{"formula": "BaSe2 (barium diselenide)", "sg": "C2221, orthorhombic", "case": "temperature: 600, bands: hse06, carriers: electrons, doping: 19", "xc": "r²SCAN's bands fitted to HSE06's (with spin-orbit coupling)", "E_CBM − E_VBM of the bands used (HSE06+SOC) [eV]": 1.57}